First-principles data

According to r²SCAN+rVV10, CuS (0001) [P6_3/mmc] on ZrN (100) [Fm-3m] has an ideal work of separation of 2.22 J m⁻², a shortest distance across the interface of 2.13 Å and an interfacial contact potential of 3.52 eV.
At the r²SCAN+rVV10 level, Cr5B3 (101) [I4/mcm] on CdS (110) [F-43m] (remark: this method failed a lab check: work of separation) shows an ideal work of separation of 2.25 J m⁻².